Crystal, Symmetry, System, Functional, Result
MgInF₅ (102̄), "C2/c, No. 15", -, DFT-r2SCAN, surface energy 0.22 J/m²
KOsO₃, "Pm3̄m, No. 221", -, DFT-r2SCAN, formation energy -1.44 eV per atom
FeSb3O7, C2221, -, DFT-HSE06, computed band gap 0.46 eV
Sr₂CuO₂Cl, "R3̄m, No. 166", -, r²SCAN+U+rVV10, formation energy -2.42 eV per atom
La₂CdSi₂, "P4/mbm, No. 127", -, "phonons alone in r²SCAN, at 300 K", mean free path of electrons at 300 K in r2SCAN 4.8 nm
GdPd2O4, I41/a, -, DFT-r2SCAN, density 8.53 g/cm³; energy above competing phases -20 meV/atom; cohesive energy 5.13 eV/atom; states at Fermi level 0.46 per eV per atom
La₂Ga₂Ge₃, "C2/m, No. 12", -, DFT-r2SCAN, magnetic moment 0.00 μB per atom
Ho₃O₄I, "Cmcm, No. 63", -, DFT-r2SCAN, density 8.15 g/cm³; energy above competing phases 20 meV/atom
defect chalcopyrite CdGa₂Te₄, "I4̄, No. 82", -, DFT-r2SCAN, electronic permittivity by r2SCAN 8.48
Hf₄PdAg, "P4/mmm, No. 123", -, anisotropic Eliashberg theory in r²SCAN, superconducting temperature by anisotropic Eliashberg theory in r2SCAN 2.2 K
CuIn₃P₂S₂, "P4̄m2, No. 115", -, r²SCAN+rVV10, magnetic moment 0.00 μB per atom
changchengite (BiIrS), -, -, r²SCAN+rVV10, bulk modulus 144 GPa
ordered BiSbTe₁.₅Se₁.₅, "R3m, No. 160", "plane: (1 0 1), donors: 5, acceptors: 5, bias: 0.3, share: 50", HSE06's form (at 50% exact exchange) with spin-orbit coupling, computed excess of its least direct gap over that gap 0.00 eV; density-of-states mass of the n side's electrons 0.29 mₑ
orthorhombic Ni₃(AsO₄)₂, -, -, r²SCAN+U, computed Kane energy of the transition across the least direct gap 0.00 eV; computed height of the onset of absorption above the band gap 0.87 eV; birefringence at 589 nm 0.030; refractive index at 589 nm 2.08
KCu₂TaSe₄, "Ama2, No. 40", -, r²SCAN+rVV10, bulk modulus 27 GPa
CsTe₄Se₂, "P1, No. 1", -, r²SCAN+rVV10, shear modulus 7 GPa; Young's modulus 17 GPa